First-principles data

At the PBEsol level, HfNb$_2$VO$_8$ in Pmmm shows a mean distance from Nb to its 6 nearest neighbours of 2.019 Å.

According to PBEsol, ordered Ta$_{0.5}$Nb$_{0.5}$P in Pc has a mean distance from Nb to its 6 nearest neighbours of 2.520 Å and a mean distance from Ta to its 6 nearest neighbours of 2.519 Å.

According to PBE, yttrium orthoniobate in P2$_1$/c has a mean distance from Nb to its 6 nearest neighbours of 2.013 Å.